{"formula": "Ta2AcCs3O8", "sg": "No. 164", "xc": "r²SCAN shifted to the HSE06 gap", "onset of direct absorption at 1 per μm [eV]": 6.27, "calculated onset above band gap [eV]": 0.47, "onset of direct absorption at 10 per μm [eV]": 6.80, "direct absorption at 589 nm [per μm]": 0.00, "efficiency of an ideal solar cell 0.5 μm thick by direct absorption [%]": 0.0}
{"formula": "FeCa5O6", "sg": "No. 12", "xc": "r²SCAN+U", "net moment [μB per atom]": 0.00}
{"formula": "ZrMgAs2", "sg": "No. 166", "xc": "r2SCAN meta-GGA", "electrons per atom (filled shells, Zr 4d)": 2.8, "electrons per atom (filled shells, As 4s)": 1.7, "band centre from the Fermi level (filled shells, As 4s) [eV]": -10.87, "electrons per atom (filled shells, As 4p)": 4.3, "band centre from the Fermi level (filled shells, As 4p) [eV]": -2.79}
{"formula": "Tl2GeAs2Te6", "sg": "No. 147", "xc": "r²SCAN+rVV10", "interband ε2 (0.5 eV)": 24, "interband ε2 (0.75 eV)": 20, "interband ε2 (1 eV)": 9.5, "interband ε2 (1.25 eV)": 5.9, "interband ε2 (1.5 eV)": 5.6, "interband ε2 (2 eV)": 12}
{"formula": "C11H13Br2N3Ni", "sg": "No. 2", "xc": "r²SCAN+rVV10 shifted to the HSE06 gap", "refractive index at long wavelengths": 1.76, "electronic permittivity": 3.10, "refractive index at 589 nm": 1.79, "birefringence at long wavelengths": 0.157, "birefringence at 589 nm": 0.165, "Abbe number": 32}
{"formula": "Zn4Ni4Ca3", "sg": "No. 217", "xc": "r2SCAN meta-GGA", "remark": "metallic, and in good metals electrons carry most of the heat", "bulk over shear modulus": 2.53, "longitudinal sound speed [km/s]": 4.79, "transverse sound speed [km/s]": 2.44, "mean sound speed [km/s]": 2.73, "Debye temperature [K]": 311, "minimum lattice thermal conductivity [W/(m K)]": 0.79}
{"formula": "AgBrF5", "sg": "P-1", "xc": "r²SCAN+rVV10", "distance to the next valence band of its spin [eV]": 0.07}
{"formula": "BiNa", "sg": "No. 123", "measured": "density 6.65 g/cm³ (X-ray)", "xc": "r²SCAN+rVV10", "shear modulus [GPa]": 15.7, "Young's modulus [GPa]": 40.9, "Poisson ratio": 0.30, "density [g/cm³]": 6.95, "hydrostatic bulk modulus [GPa]": 33.7, "universal anisotropy index": 0.84}
{"formula": "YCsSeS", "sg": "No. 186", "xc": "r²SCAN+rVV10", "electrons per atom (filled shells, Cs 5p)": 6.0, "band centre from the valence band top (filled shells, Cs 5p) [eV]": -8.16, "electrons per atom (filled shells, Y 4d)": 1.7, "electrons per atom (filled shells, Se 4p)": 4.9, "band centre from the valence band top (filled shells, Se 4p) [eV]": -1.25, "electrons per atom (filled shells, S 3p)": 5.0}
{"formula": "Mn2ZnK3F9", "sg": "No. 164", "xc": "HSE06 hybrid DFT", "sizes of the largest moments within atomic spheres (Mn) [μB]": 4.24}
{"formula": "Co2NbB4", "sg": "No. 71", "xc": "r2SCAN meta-GGA", "mean Bader charge (Nb) [e]": 1.51, "mean Bader charge (Co) [e]": 0.24, "mean Bader charge (B) [e]": -0.50}
{"formula": "ScCuBaTeSe2", "sg": "No. 63", "xc": "r²SCAN+rVV10", "mean electron mass [electron masses]": 0.76}
{"formula": "Bi3CuHf2", "sg": "No. 115", "xc": "r2SCAN meta-GGA", "volume [Å³ per atom]": 23.5}
{"formula": "RhLaBa2", "sg": "No. 129", "xc": "r2SCAN meta-GGA", "resistivity times mean free path along worst axis [×10⁻¹⁶ Ω m²]": 50.8, "spin polarisation of current [%]": -30}
{"formula": "La2NiPt3Ge4", "sg": "P-4m2", "xc": "r2SCAN meta-GGA", "mean Bader charge (La) [e]": 1.64, "mean Bader charge (Ni) [e]": -0.21, "mean Bader charge (Pt) [e]": -1.23, "mean Bader charge (Ge) [e]": 0.15}
{"formula": "PuNp2Rb2Te6", "sg": "No. 12", "xc": "r²SCAN+rVV10", "nearest neighbours (Np–Te) [Å]": 3.11, "nearest neighbours (Pu–Te) [Å]": 3.13, "nearest neighbours (Rb–Te) [Å]": 3.64}
{"formula": "Ag2PbCdCl6", "sg": "R-3", "xc": "r²SCAN+rVV10 shifted to the HSE06 gap", "refractive index at long wavelengths": 1.95, "electronic permittivity": 3.80, "refractive index at 589 nm": 2.00, "birefringence at long wavelengths": 0.018, "birefringence at 589 nm": 0.021, "Abbe number": 25}
{"formula": "Al7AuCa2", "sg": "No. 99", "xc": "r2SCAN meta-GGA", "volume [Å³ per atom]": 20.4}
{"formula": "CoIr3", "sg": "P-6m2", "xc": "HSE06 hybrid DFT", "calculated band gap [eV]": 0.00}
{"formula": "SnFeZnO4", "sg": "No. 91", "xc": "r²SCAN+U", "shear modulus [GPa]": 60.8, "Young's modulus [GPa]": 162, "Poisson ratio": 0.33, "density [g/cm³]": 6.14, "hydrostatic bulk modulus [GPa]": 161, "universal anisotropy index": 0.27}
{"formula": "La12Ir6Sn", "sg": "Im-3", "xc": "r2SCAN meta-GGA", "mean Bader basin volume (La) [Å³]": 27.6, "mean Bader basin volume (Ir) [Å³]": 29.4, "mean Bader basin volume (Sn) [Å³]": 52.0}
{"formula": "FeMn7", "sg": "No. 225", "xc": "r2SCAN meta-GGA", "magnetisation [T]": 1.19, "spin polarisation at Fermi level [%]": -84}
{"formula": "Na2Cr2O7·2H2O", "sg": "No. 4", "measured": "refractive index 1.6994 (at 589 nm, anisotropic crystal)", "xc": "r²SCAN shifted to the HSE06 gap", "refractive index at long wavelengths": 1.83, "electronic permittivity": 3.36, "refractive index at 589 nm": 1.89, "birefringence at long wavelengths": 0.078, "birefringence at 589 nm": 0.084, "Abbe number": 19}
{"formula": "Cu4LaCa2Si4", "sg": "No. 71", "xc": "r2SCAN meta-GGA", "volume [Å³ per atom]": 18.6}